According to HSE06 on r2SCAN geometries, an O atom (bonded to 1 In, 1 Ga and 1 Zn; 2.77 Å from the defect) at an O vacancy holding one H (charge -1; as H on metal; the missing O was bonded to 2 In, 1 Ga and 1 Zn; nearest metals Zn at 1.8 Å, In at 1.8 Å, Ga at 1.9 Å, In at 2.7 Å and Ga at 3.3 Å) in melt-quenched amorphous InGaZnO<sub>4</sub> (quench rate 270 K/ps) (remark: such values missed their lab check; a learned potential made the glass; it may ionize in a larger cell; metals trap two of the electrons, and in HSE06 such forms are almost never as stable as charge +1; includes a lasting rearrangement of the glass) has an electric quadrupole coupling constant C_Q of the O-17 nucleus of 5.65 MHz.

According to HSE06 on r2SCAN geometries, an O atom (bonded to 1 In, 1 Ga and 1 Zn; to 2 In, 1 Ga and 1 Zn without the defect; 2.46 Å from the defect) at an O vacancy holding one H (charge +1; as H on metal; the missing O was bonded to 1 In, 1 Ga and 1 Zn; nearest metals Ga at 1.7 Å, Zn at 2.1 Å, In at 2.1 Å, In at 3.6 Å and In at 3.8 Å) in amorphous In-Ga-Zn oxide (In:Ga:Zn = 2:1:1) (remark: such values missed their lab check; a learned potential made the glass) has an electric quadrupole coupling constant C_Q of the O-17 nucleus of 4.42 MHz.

According to HSE06 on r2SCAN geometries, an O atom (bonded to 4 In; 2.78 Å from the defect) at an O vacancy holding one H (charge +1; as H on metal; the missing O was bonded to 3 In; nearest metals In at 1.9 Å, In at 2.0 Å, In at 2.9 Å, In at 3.6 Å and In at 3.7 Å) in amorphous In2O3 (remark: such values missed their lab check; a learned potential made the glass) has an electric quadrupole coupling constant C_Q of the O-17 nucleus of 2.90 MHz.

According to r2SCAN with semicore states, an O atom (bonded to 3 Ga at 1.83 to 1.89 Å) in Ga<sub>2</sub>O<sub>3</sub> in the amorphous phase (defect-free, quenched sample 2) (remark: such values missed their lab check; a learned potential made the glass) has an electric quadrupole coupling constant C_Q of the O-17 nucleus of 5.93 MHz.

According to HSE06 on r2SCAN geometries, an O atom (bonded to 3 Ga; 2.86 Å from the defect) at interstitial H (charge +1; as a hydroxyl; nearest metals Ga at 2.5 Å, Ga at 2.5 Å, Ga at 2.7 Å, Ga at 3.3 Å and Ga at 3.5 Å) in amorphous In-Ga oxide (In:Ga = 1:2) (remark: such values missed their lab check; a learned potential made the glass) has an electric quadrupole coupling constant C_Q of the O-17 nucleus of 5.35 MHz.

According to LAK on r2SCAN geometries, an O atom (bonded to 2 In, 1 Ga and 1 Zn; 3.81 Å from the defect) at an O vacancy holding one H (charge +1; as H on metal; the missing O was bonded to 1 In, 1 Ga and 2 Zn; nearest metals Ga at 1.8 Å, Zn at 2.0 Å, Zn at 2.4 Å, In at 2.6 Å and Zn at 3.5 Å) in a-In–Ga–Zn–O with cation ratio In:Ga:Zn = 2:1:3 (remark: such values missed their lab check; a learned potential made the glass) has an electric quadrupole coupling constant C_Q of the O-17 nucleus of -1.40 MHz.

According to HSE06 on r2SCAN geometries, an O atom (bonded to 3 In and 1 Zn; 2.95 Å from the defect) at an O vacancy holding one H (charge +1; as H on metal; the missing O was bonded to 2 In and 1 Zn; nearest metals In at 1.9 Å, In at 2.2 Å, Zn at 3.0 Å, Ga at 3.2 Å and In at 3.7 Å) in a-In–Ga–Zn–O with cation ratio In:Ga:Zn = 3:1:1 (remark: such values missed their lab check; a learned potential made the glass; includes a lasting rearrangement of the glass) has an electric quadrupole coupling constant C_Q of the O-17 nucleus of 1.21 MHz.

At the LAK on r2SCAN geometries level, an O atom (bonded to 3 In and 1 Zn; to 2 In and 1 Zn without the defect; 3.43 Å from the defect) at an O vacancy (charge 0; the missing O was bonded to 4 In; nearest metals In at 1.8 Å, In at 2.2 Å, In at 2.3 Å, In at 2.5 Å and In at 3.7 Å) in a-In–Ga–Zn–O with cation ratio In:Ga:Zn = 5:1:3 (remark: such values missed their lab check; a learned potential made the glass) shows an electric quadrupole coupling constant C_Q of the O-17 nucleus of 2.36 MHz.